crystal	symmetry	theory	result
MgCu2Ag	Pmmn	DFT (r2SCAN)	Cu 3d projected DOS at the Fermi level (states/eV per Cu atom) 0.067; Ag 4d projected DOS at the Fermi level (states/eV per Ag atom) 0.036
YAuIn	P63/mmc	DFT (r2SCAN)	Y 4d projected DOS at the Fermi level (states/eV per Y atom) 0.67; Au 5d projected DOS at the Fermi level (states/eV per Au atom) 0.088; In 5s projected DOS at the Fermi level (states/eV per In atom) 0.057; In 5p projected DOS at the Fermi level (states/eV per In atom) 0.38